Computed values

compound & space group & functional & result \\
\hline
ordered Hf2Ni2GaSb0.5As0.5 & I-42m & DFT (r2SCAN) & crystal density 10.41 g/cm^3; decomposition energy ΔEd (compound minus competing phases) 25 meV/atom; E_coh per atom 5.33 eV per atom \\
Sr2LaO3 & P-3m1 & DFT (r2SCAN) & crystal density 5.87 g/cm^3; decomposition energy ΔEd (compound minus competing phases) 52 meV/atom; DOS(EF) 0.23 per eV per atom \\
Ba6Sn2NBr & P21/c & DFT (r2SCAN) & crystal density 4.86 g/cm^3; decomposition energy ΔEd (compound minus competing phases) 8 meV/atom; E_coh per atom 3.52 eV per atom \\
Nb4C3S & P63/mmc & DFT (r2SCAN) & crystal density 7.35 g/cm^3; E_coh per atom 7.22 eV per atom; DOS(EF) 0.339 per eV per atom \\